Simulation summary

According to RPBE, Nb-segregated Cu(111)/Ru(0001) coincidence interface (areal solute density 1/0.72 nm⁻², commensurate 13:12 surface cells, θ = 16.1°, ε(Ru) = -2.7%, -2.7%) (remark: the same calculation in r2SCAN missed its lab check; an idealized interface, with no sites tried inside the Ru; the conductor would break within itself first) has a Rice-Wang strengthening energy per solute atom (positive = strengthening, negative = embrittling), solute remaining on the Ru surface of 0.43 eV.
At the RPBE level, Mn on Cu sites at the coincidence-matched interface of TiN(001) with Al-terminated θ-CuAl$_2$(001) (one solute per 0.72 nm² of interface, lattice-matched at 1:4 surface cells with a 0° twist, mismatch strain of 0.3% and 0.3% taken up by TiN) (remark: the same calculation in r2SCAN missed its lab check; an idealized interface, with no sites tried inside the TiN) shows a Rice-Wang change in work of separation per solute atom, solute on the CuAl$_2$ fracture surface (negative if embrittling) of 0.64 eV.
At the GGA-PBEsol level, Cr at the coincidence boundary between Ru (0001) and WC-prototype TaN (0001) terminated by Ta (one solute per 1.01 nm² of interface, lattice-matched at 16:13 surface cells with a 13.9° twist, mismatch strain of 2.2% and 2.2% taken up by TaN) (remark: the same calculation in r2SCAN missed its lab check; an idealized interface, with no sites tried inside the TaN; the conductor would break within itself first) shows a Rice-Wang change in work of separation per solute atom, solute on the TaN fracture surface (negative if embrittling) of 1.16 eV.
At the GGA-PBEsol level, Mg in hcp Ru at the symmetric tilt grain boundary with boundary plane (10-13) and rotation axis [1-210] (one impurity atom per 0.67 nm²) (remark: only its sign in r2SCAN was checked against measurements) shows a ΔW$_{sep}$ per solute atom (Rice-Wang), solute at the most stable site of either fracture surface, negative for embrittlement of -1.67 eV.
According to GGA-PBEsol, Mn substituting for Ni at the Σ11 (113)[1-10] symmetric tilt grain boundary in fluorite NiSi2 (one solute atom per 0.72 nm²) (remark: not checked against measurements; the cut leaves faces that lie above the crystal's plain ones) has a ΔW$_{sep}$ per solute atom (Rice-Wang), solute at the most stable site of either fracture surface, negative for embrittlement of 1.18 eV.
According to r²SCAN, interstitial O at the Σ3 (112)[1-10] symmetric tilt grain boundary in CsCl-type NiAl (one solute atom per 0.80 nm²) (remark: not checked against measurements) has a Rice-Wang ΔW$_{sep}$ per solute, no solute migration to a better surface site after cleavage (< 0 embrittling) of -1.90 eV, a change in the Griffith work of interfacial separation due to the solute (solute left at the site where cleavage finds it) of -0.38 J m-2 and a free surface segregation energy of an interstitial solute relative to bulk NiAl, solute left in place on cleaving (< 0 when bound) of -2.97 eV.
At the r²SCAN level, argon at the [1-10] tilt Σ3 (112) symmetric coincidence-site-lattice grain boundary in BCC Mo (one impurity atom per 0.73 nm²) (remark: only its sign was checked against measurements) shows a ΔW$_{sep}$ per solute atom (Rice-Wang), solute at the most stable site of either fracture surface, negative for embrittlement of -7.83 eV and a ΔW$_{sep}$ (solute at its lowest-energy fracture-surface site) of -1.72 J m-2.
According to GGA-PBEsol, fcc Cu Σ3(111)[1-10] symmetrical tilt grain boundary with Ar solute (one impurity atom per 0.66 nm²) (remark: only its sign in r2SCAN was checked against measurements) has a ΔW$_{sep}$ per solute atom (Rice-Wang), solute at the most stable site of either fracture surface, negative for embrittlement of -5.87 eV.
At the GGA-PBEsol level, Ni at the coincidence interface of Cu(111) with N-terminated wurtzite AlN(000-1) (one solute atom per 0.72 nm², matched at 13:9 surface cells, rotated by 13.9°, AlN strained by -2.2% and -2.2%) (remark: the same calculation in r2SCAN missed its lab check; an idealized interface, with no sites tried inside the AlN; the cell's two interfaces act on each other across the thin layer; the conductor would break within itself first; the fracture surfaces are metastable; includes a transfer of charge that parted faces wouldn't have) shows a Rice-Wang change in work of separation per solute atom, solute on the AlN fracture surface (negative if embrittling) of -1.05 eV.
At the RPBE level, ruthenium substituting for silicon at the (211) twin boundary in C11b MoSi$_2$ (one impurity atom per 0.85 nm²) (remark: not checked against measurements) shows a Rice-Wang ΔW$_{sep}$ per solute, no solute migration to a better surface site after cleavage (< 0 embrittling) of 1.03 eV.
At the RPBE level, Cu substituting for Ti at the Σ13 (510)[001] symmetric tilt grain boundary in rock-salt TiN (one impurity atom per 0.91 nm²) (remark: not checked against measurements) shows a Rice-Wang ΔW$_{sep}$ per solute, no solute migration to a better surface site after cleavage (< 0 embrittling) of 0.27 eV.
At the r²SCAN level, Si-segregated Rh(111)/Ti(0001) coincidence interface (areal solute density 1/1.00 nm⁻², commensurate 16:13 surface cells, θ = 13.9°, ε(Ti) = 1.6%, 1.6%) (remark: this method missed its lab check; an idealized interface, with no sites tried inside the Ti; a lower structure may exist; the conductor would break within itself first) shows a Rice-Wang strengthening energy per solute atom (positive = strengthening, negative = embrittling), solute remaining on the Rh surface of -0.66 eV and a W$_{sep}$(segregated) − W$_{sep}$(clean), solute on the Rh free surface of -0.11 J m-2.
At the RPBE level, In segregated to the coincidence interface between Mo(110) and Si-terminated 3C-SiC(111) (one solute per 0.84 nm² of interface, lattice-matched at 6:5 surface cells with a 19.5° twist, mismatch strain of 2.3% and 0.2% taken up by SiC) (remark: the same calculation in r2SCAN missed its lab check; an idealized interface, with no sites tried inside the SiC) shows a Rice-Wang strengthening energy per solute atom (positive = strengthening, negative = embrittling), solute remaining on the Mo surface of -2.23 eV.
At the GGA-PBEsol level, O at the Σ5 (310)[001] symmetric tilt grain boundary in fcc Au (one solute atom per 0.54 nm²) (remark: only its sign in r2SCAN was checked against measurements; may depend strongly on the coverage) shows a ΔW$_{sep}$ per solute atom (Rice-Wang), solute at the most stable site of either fracture surface, negative for embrittlement of -1.04 eV.
According to GGA-PBEsol, W replacing Al at the coincidence heterointerface of Al$_3$Sc(111) and the N-terminated (111) face of TiN (one solute per 0.87 nm² of interface, lattice-matched at 1:4 surface cells with a 0° twist, mismatch strain of -3.4% and -3.4% taken up by TiN) (remark: the same calculation in r2SCAN missed its lab check; an idealized interface, with no sites tried inside the TiN; a lower, rearranged form isn't counted; the conductor would break within itself first) has a Rice-Wang change in work of separation per solute atom, solute on the Al$_3$Sc fracture surface (negative if embrittling) of 0.24 eV.
At the RPBE+D4 level, Zr at the coincidence interface of Mo(110) with two sheets of graphene (one solute atom per 1.12 nm², matched at 16:22 surface cells, rotated by 6.2°, graphene strained by -0.1% and -2.6%) (remark: the same calculation in r2SCAN missed its lab check; an idealized interface, with no sites tried inside the graphene; its dispersion energy is unsure; its electronic state is unsure) shows a Rice-Wang strengthening energy per solute atom (positive = strengthening, negative = embrittling), solute remaining on the Mo surface of -0.19 eV.
At the RPBE level, fcc Ir Σ7 (321)[-111] symmetrical tilt boundary containing Ta (one impurity atom per 0.83 nm²) (remark: only its sign in r2SCAN was checked against measurements) shows a Rice-Wang ΔW$_{sep}$ per solute, no solute migration to a better surface site after cleavage (< 0 embrittling) of 0.28 eV.
According to r²SCAN, Re at the coincidence-site-lattice interface Cu(111)/bcc Ta(110) (areal solute density 1/0.78 nm⁻², commensurate 14:10 surface cells, θ = 10.2°, ε(Ta) = 3.1%, -2.7%) (remark: this method missed its lab check; an idealized interface, with no sites tried inside the Ta; the conductor would break within itself first) has a Rice-Wang strengthening energy per solute atom (positive = strengthening, negative = embrittling), solute remaining on the Cu surface of 1.51 eV and a W$_{sep}$(segregated) − W$_{sep}$(clean), solute on the Cu free surface of 0.31 J m-2.
According to r²SCAN, W substituting for Ti at the coincidence interface of C54 TiSi2(001) with Ta-terminated WC-type TaN(0001) (one solute atom per 1.38 nm², matched at 7:19 surface cells, rotated by 4.2°, TaN strained by -1.2% and -1.8%, with a the shortest axis and c the longest) (remark: this method missed its lab check; an idealized interface, with no sites tried inside the TaN; the host has moments that may be an artifact; the conductor would break within itself first) has a Rice-Wang change in work of separation per solute atom, solute on the TaN fracture surface (negative if embrittling) of 2.70 eV and a change in work of separation per unit area, solute on the TaN fracture surface of 0.31 J m-2.
At the r²SCAN level, C substituted for Si at the coincidence interface of tetragonal MoSi$_2$(110) and the Ti(0001) surface (areal solute density 1/0.71 nm⁻², commensurate 4:9 surface cells, θ = 0.1°, ε(Ti) = 2.8%, 2.5%) (remark: this method missed its lab check; an idealized interface, with no sites tried inside the Ti; a lower structure may exist; a lower, rearranged form isn't counted; the conductor would break within itself first) shows a Rice-Wang strengthening energy per solute atom (positive = strengthening, negative = embrittling), solute remaining on the Ti surface of -0.99 eV and a W$_{sep}$(segregated) − W$_{sep}$(clean), solute on the Ti free surface of -0.22 J m-2.
At the RPBE level, Cl at the coincidence interface of W(001) with TiN(001) (one solute atom per 0.80 nm², matched at 8:9 surface cells, rotated by 45°, TiN strained by -0.2% and -0.2%) (remark: the same calculation in r2SCAN missed its lab check; an idealized interface, with no sites tried inside the TiN; a lower, rearranged form isn't counted) shows a Rice-Wang change in work of separation per solute atom, solute on the TiN fracture surface (negative if embrittling) of -3.07 eV.
At the r2SCAN+rVV10 level, O at the coincidence interface of Cu(111) with two sheets of 2H-MoS2 (one solute per 1.04 nm² of interface, lattice-matched at 19:12 surface cells with a 6.6° twist, mismatch strain of -0.2% and -0.2% taken up by MoS$_2$) (remark: the same calculation in r2SCAN missed its lab check; an idealized interface, with no sites tried inside the MoS2; includes a transfer of charge that parted faces wouldn't have) shows a Rice-Wang change in work of separation per solute atom, solute on the MoS$_2$ fracture surface (negative if embrittling) of 0.31 eV and a change in work of separation per unit area, solute on the MoS$_2$ fracture surface of 0.05 J m-2.
According to GGA-PBEsol, F (interstitial) at the (110) RuAl // (0001) Ti coincidence interface (areal solute density 1/1.26 nm⁻², commensurate 10:18 surface cells, θ = 5.3°, ε(Ti) = -2.2%, -4.2%) (remark: the same calculation in r2SCAN missed its lab check; an idealized interface, with no sites tried inside the Ti; a lower, rearranged form isn't counted; the conductor would break within itself first) has a Rice-Wang strengthening energy per solute atom (positive = strengthening, negative = embrittling), solute remaining on the Ti surface of -2.37 eV.
According to GGA-PBEsol, interstitial B at the coincidence interface of Al-terminated θ-CuAl2(001) with N-terminated WC-type TaN(0001) (one solute atom per 1.08 nm², matched at 3:15 surface cells, rotated by 15°, TaN strained by 0.1% and -3.7%) (remark: the same calculation in r2SCAN missed its lab check; an idealized interface, with no sites tried inside the TaN; may depend strongly on the coverage; the conductor would break within itself first; the fracture surfaces are metastable) has a Rice-Wang change in work of separation per solute atom, solute on the TaN fracture surface (negative if embrittling) of -2.30 eV.